| compound | case | experiment | method | remark | result |
|---|---|---|---|---|---|
| Pnma TiB(001) on Pbam PbZrO3(001) | - | - | r2SCAN+rVV10 with HSE06 band edges | this method failed a lab check: a barrier's change between two metals on one substrate | electron barrier 0.29 eV; hole barrier 3.24 eV |
| Zn on AlN(000-1) | - | - | r2SCAN with HSE06 band edges | this method failed its lab check | electron barrier 3.06 eV; hole barrier 2.55 eV |
| Ge(110)–Pd5In3 interface | - | - | r2SCAN with HSE06 band edges | this method failed its lab check | electron barrier 0.61 eV; hole barrier 0.05 eV |
| 6H-SiC(000-1)–Ta2C interface | - | - | r2SCAN with HSE06 band edges | this method failed its lab check | electron barrier 0.08 eV; hole barrier 2.83 eV |
| GaN(000-1)–Ru2B3 interface | - | - | r2SCAN with HSE06 band edges | this method failed its lab check | electron barrier 0.32 eV; hole barrier 2.83 eV |
| F-terminated diamond(111)–Hf2Si interface | - | - | r2SCAN with HSE06 band edges | this method failed its lab check | electron barrier 0.27 eV; hole barrier 5.02 eV |
| SrSi on ZnS(110) | - | - | r2SCAN with HSE06 band edges | this method failed its lab check | electron barrier 0.96 eV; hole barrier 2.40 eV |
| Au2Pb on Si(001) | - | - | r2SCAN with HSE06 band edges | this method failed its lab check | electron barrier 0.62 eV; hole barrier 0.50 eV |
| Hf5Sn3 on Si(110) | - | - | r2SCAN with HSE06 band edges | this method failed its lab check | electron barrier 0.35 eV; hole barrier 0.77 eV |
| tetragonal TiSb2(101)/cubic In2O3(110) interface | - | - | r2SCAN+rVV10 with HSE06 band edges | this method failed a lab check: a barrier's change between two metals on one substrate | electron barrier -0.34 eV; hole barrier 2.94 eV |
| Ge(111)–TaN interface | - | TaN on Ge: Schottky barrier for electrons = 0.22 eV (n-type, sputtered nitride with 54.2% N) | r2SCAN with HSE06 band edges | this method failed its lab check | electron barrier 0.57 eV; hole barrier 0.08 eV |
| NiSi2 on Si(001), with segregated Sr | - | - | r2SCAN with HSE06 band edges | this method failed its lab check | electron barrier -0.05 eV; hole barrier 1.17 eV |
| L12 Ni3Si(100)/tetragonal PtS(101) interface | - | - | r2SCAN+rVV10 with HSE06 band edges | this method failed a lab check: a barrier's change between two metals on one substrate | electron barrier 0.59 eV; hole barrier 0.98 eV |
| Si(001)–ErSi interface, with interfacial C | - | - | r2SCAN with HSE06 band edges | this method failed its lab check; 4f levels left out | electron barrier 0.43 eV; hole barrier 0.69 eV |
| a-Y0.8Ga0.2O0.91N0.39/4H-SiC | - | - | r2SCAN with hybrid band edges | a learned potential made the glass; this method failed a lab check: barrier for electrons | electron barrier -0.154 eV |
| NiSi2(111)/Si(111) interface (type B) with Mo substituted for Ni | 1.95×10¹⁴/cm² | - | r2SCAN | another sort of site lies lower; a nearly equal site gives another shift; a lone dopant may differ; an idealized interface; this method failed its lab check | electron barrier 0.20 eV; hole barrier 0.58 eV |